Computed values

* a free-standing (010) film of 6 cation layers cut from monoclinic (P21/c) ZrO2, with 1 HF taken up on each face per 27 Å² cell: one-shot HSE06 on r2SCAN+rVV10 orbitals and geometries (remark: not checked against measurements; sensitive to the arrangement of H; the k-mesh can miss a band edge) electron affinity (from the bulk band edge, mean of both faces) 3.25 eV
* Ta2AlC (P63/mmc), Ru on Ta's site: optB86b-vdW on r2SCAN geometries (remark: not checked against measurements) solution energy (against bulk Ru and bulk Ta) 1.55 eV
* clean RuAl(110) surface, surface Ru atom (bonded to H, 6 Al and 4 Ru; 0.1 Å above the adsorbate-free surface's top heavy atom; one of 2 alike) beside adsorbed atomic H, coverage 1.00 × 10¹⁴ cm⁻²: r2SCAN ΔSCF on r2SCAN+rVV10 geometries (remark: its lab check passed, but had no case like this; its calibration, in a metal, may not carry over) core-level Ru 3d5/2 binding energy (from the Fermi level, calibrated to one measured line) 278.63 eV
* CsCl-type CaPd (Pm-3m), r2SCAN structure: DFT (PBEsol) ballistic conductance per area (across the (001) plane) 0.406 ×10¹⁵ S/m², ballistic conductance per area (across the (110) plane) 0.456 ×10¹⁵ S/m², ballistic conductance per area (across the (111) plane) 0.465 ×10¹⁵ S/m²
* bare cubic TaN(100), distorted, surface Ta atom (bonded to 5 N, and to O of the adsorbate; 0.6 Å below the adsorbate-free surface's top heavy atom; one of 2 alike) beside intact adsorbed HCOOH, coverage 0.65 per nm²: r2SCAN ΔSCF on r2SCAN+rVV10 geometries (remark: its lab check passed, but had no case like this; the thin slab distorts; the surface is metastable, as it has a lower form; the slab is probably too thin, so it may be 0.4 eV off; at best metastable, as a reacted form is lower) core-level Ta 4f7/2 binding-energy shift (relative to the substrate's own line) -0.15 eV, initial-state part of the Ta 4f7/2 shift (relative to the substrate's own line) -0.27 eV, final-state (screening) part of the Ta 4f7/2 shift (relative to the substrate's own line) 0.12 eV
* isolated Mo adatom on Co(0001) with 25% Sb in the top layer: RPBE (remark: the adatom is metastable, as it's lower once it enters or rearranges the surface; the added element's arrangement is assumed) distance to the nearest Co atom (at its lowest site) 2.32 Å, height above the clean surface's outermost atom (at its lowest site) 0.81 Å, Bader charge (at its lowest site) 0.37 e, magnitude of its Hirshfeld spin moment (at its lowest site) 0.68 μB
* fragmentation of a free IrBr molecule into the Ir⁻ anion and atomic bromine upon electron capture: PBE0-D3(BJ)//ωB97X-D3(BJ) (remark: not checked against measurements) thermochemical threshold energy at 0 K 1.62 eV
* bare (110) face of tungsten, acetone adsorbed, cell footprint 1.13 nm²: r2SCAN+rVV10 (remark: the adsorbed molecule has a nearly broken bond) molecular adsorption energy (negative if bound) -2.24 eV
* AlMe2Cl adsorbed on amorphous HfO2 with 6.7 F per nm², molecularly adsorbed at 0.84 per nm²: HSE06-D3//r2SCAN+rVV10 (remark: not checked against measurements; one small patch, and a learned potential made the glass; the surface is metastable, as it has a lower form) adsorption energy (against half a free [AlMe2Cl]2 molecule) -1.45 eV
* the reaction CH2NC(CH3)NC* + O* → CHNC(CH3)NC* + OH* on Ru(0001): rev-vdW-DF2 (remark: not checked against measurements) reaction energy (each species adsorbed separately) 0.37 eV
* an isolated pair of neutral He and Ti atoms, lowest electronic state found, classical scattering by the repulsive part of the potential, Ti striking He at rest, by laboratory energy: scalar-relativistic r2SCAN (remark: not checked against measurements) nuclear stopping cross section (at 1296 eV) 231 eV Å², nuclear stopping cross section (at 3888 eV) 319 eV Å², nuclear stopping cross section (at 12959 eV) 397 eV Å², nuclear stopping cross section (at 38877 eV) 373 eV Å²
* HfSiO4 (I41/amd), vacancy of Si next to interstitial H, charge -3, C1 but nearly Cs symmetry, local vibrational mode: the only one, mainly a stretch of O-H: HSE06 at r2SCAN's lattice harmonic wavenumber 3520 cm-1
* the gas-phase reaction FeCpI(CO)2 → FeI(CO)2 + Cp: a collision-limit estimate on CCSD(T)//PBE0-D3(BJ) (remark: not checked against measurements; a ground state's spin is unsure; a large T1 diagnostic) log10 of an upper bound on the high-pressure rate constant in s⁻¹ (200 °C) -19.1, log10 of an upper bound on the high-pressure rate constant in s⁻¹ (300 °C) -11.9, log10 of an upper bound on the high-pressure rate constant in s⁻¹ (400 °C) -6.9
* gaseous WOCl4(AsH3), name: (arsine)tetrachlorooxotungsten: ωB97X-D3(BJ) Hirshfeld charge on the W atom 0.59 e, Hirshfeld charge on the O atom -0.23 e, Hirshfeld charge on each Cl atom -0.14 e, Hirshfeld charge on the arsine ligand 0.18 e
* N on O's site in amorphous In-Ga-Zn oxide (In:Ga:Zn = 2:1:2), at an O site originally bonded to Zn at 1.93 Å, Zn at 1.93 Å, In at 2.16 Å, In at 2.22 Å, Fermi level at the conduction band minimum, against ½N2 and ½O2: HISS (remark: a learned potential made the glass; not checked against measurements, and a related check on crystals missed; one site in one model) formation energy (charge +1) 6.73 eV, formation energy (charge -1) 3.73 eV
* LiPt7 (Fm-3m): r2SCAN + spin-orbit coupling (remark: not checked against measurements) electron-phonon coupling constant λ 0.470, transport electron-phonon coupling constant λ_tr 0.474, logarithmic average phonon energy ω_log 12.1 meV
* gaseous OsI3, name: osmium triiodide: ωB97M-V without VV10//ωB97X-D3(BJ) (remark: not checked against measurements) mean static electronic polarizability 23.2 Å³
* interstitial C near the interface of SiO2 on 4H-SiC(1-100), 0.2 Å into the 4H-SiC from interface 1, bonded to 1 C + 1 O at charge +2, bonded to 1 C + 1 O + 1 Si at charge -4: hybrid DFT (HSE06) (remark: one site in one model; its depth differs with its charge) net spin moment (charge state +2) 0.00 μB, length of the C atom's shortest bond, to O (charge state +2) 1.131 Å, intrinsic atomic orbital (IAO) charge of the C atom (charge state +2) 0.55 e
* V_O in amorphous In-Ga-Zn-O (In:Ga:Zn = 5:1:6 at. ratio), simulation cell of 162 atoms, sample ID 2: DFT (r2SCAN) (remark: a learned potential made the glass; not checked against measurements; corrected for the glass's own relaxation) long-range migration barrier from the deepest site (charge +2) 1.39 eV
* gas-phase reaction BiH2(NMe2) → BiH2 + NMe2: ωB97M(2)//PBE0-D3(BJ) (remark: not checked against measurements) bond dissociation enthalpy at 298 K 172.0 kJ/mol
* crystalline SiO2 in the α-cristobalite form, (101) face, with 4.9 F atoms/nm², ligand transfer F* + Si(CH3)4 → CH3* + SiF(CH3)3, which hands CH3 to a top Si atom (originally bonded to 3 O and 1 F), simulation cell with a 1.63 nm² cross-section parallel to the surface: transition-state theory on ωB97M-V//r2SCAN+rVV10 (remark: r2SCAN+rVV10 missed its lab check on barriers) log10 of the rate constant of crossing the barrier in s⁻¹ (from the adsorbed state, 150 °C) -17.7, log10 of the rate constant of crossing the barrier in s⁻¹ (from the adsorbed state, 250 °C) -12.1, log10 of the rate constant of crossing the barrier in s⁻¹ (from the adsorbed state, 350 °C) -8.2
* Ti-doped t-ZrO2 (P42/nmc, 6.25% Ti on cation sites), in-plane cell vectors of the polar phase's (111) plane scaled by -3% biaxial strain, own orientation of lowest energy, one special quasi-random Zr30Ti2O64 cell: HSE06 on r2SCAN+rVV10 geometries (remark: not checked against measurements; the tetragonal cell is distorted, and is tetragonal only on average) theoretical band gap (counting any defect levels) 5.07 eV
* conversion of H3PO4 and SiH3(OH) to H2O and P(O)(OH)2(OSiH3) in an aqueous medium, 1 M undissociated species in pure water, implicit solvent only: LC-ωPBE-D3(BJ)/SMD//B3LYP-D4 (remark: checked against only a few measurements) Gibbs energy of reaction at 25 °C 0.1 kJ/mol
* gas-phase ion-pair dissociation e⁻ + P(O)H2 → PH2⁺ + O⁻ + e⁻: r2SCAN-D4//ωB97X-D3(BJ) (remark: not checked against measurements) thermochemical threshold energy at 0 K 13.43 eV